UCu₂P₂ (P-3m1), (11-20) facet, 3.8-Å-thick slab by r2SCAN => work function 4.00 eV
ZrGe₂N₄ (Cc), Sc_Zr center, 1/4 substitution by HSE06 => lattice constant a 6.447 Å, lattice constant b 9.939 Å, lattice constant c 5.870 Å, mean distance from the doped site to its 6 nearest neighbours 2.236 Å, change in volume per atom 0.152 %
KTlCl₂ (R3m), (11-20) facet, 4.3-Å-thick slab by PBEsol => surface energy 0.15 J/m²
Ba₃Pd₄Zn₄ (I-43m) by MACE-MPA-0 (machine-learned potential) => lowest optical phonon at the zone centre (negative if imaginary) 42.33 cm⁻¹
MgIrNiGa (F-43m), Pd_Ni center, 1/8 substitution by r2SCAN => lattice constant a 6.008 Å, mean distance from the doped site to its 8 nearest neighbours 2.636 Å, change in volume per atom 0.957 %
La6AlBi (P4/mmm), In substituting for Al, 1 in 4 by optPBE-vdW => density of states within about 0.4 eV of the Fermi level 1.302 states/eV per atom
Cu2CdGeSe2Te2 (P1) by HSE06 => computed band gap 0.85 eV
Y5InSe4 (I4/m) by PET-OMat-S (machine-learned potential) => lowest optical phonon at the zone centre (negative if imaginary) 69.28 cm⁻¹
anti-Ruddlesden–Popper Ca₄Bi₂O by LDA => computed widest gap near the Fermi level 0.828 eV, computed gap between filled and empty levels 0.828 eV
RbAlPH (P63mc), (11-20) surface, 4.0 Å film by HSE03 => ionization potential 4.03 eV
ordered Pd₂ZnSn₀.₅Ge₀.₅ (P4/mmm) by r²SCAN+D3(BJ) => density of states within about 0.4 eV of the Fermi level 0.362 states/eV per atom
LuNiPb (P-62m) by HSE06 => volume 20.0 Å³ per atom
MgAgO2 (Cmmm) by SevenNet-0 (machine-learned potential) => bulk modulus 101 GPa
CePd2Ge2 (I4/mmm), In substituting for Ge, 25% In by PBEsol+SOC => density of states within about 0.4 eV of the Fermi level 1.952 states/eV per atom, net spin moment of the cell 1.352 μB, largest spin moment on one atom 0.620 μB, largest orbital moment on one atom, in size 0.661 μB
HfCo₂B₂ (I4/mmm), (100) facet, 6.8-Å-thick slab by mBEEF (remark: doubtful: it includes the strain energy of another functional's geometry) => surface energy 3.37 J/m²
CuInCl₄ (I-4) by PET-OMAD-S (machine-learned potential) (remark: doubtful: it relaxed to a cell whose proportions differ from the given one's by over 8%) => elastic constant C44 7.94 GPa, Poisson's ratio (Hill average) 0.131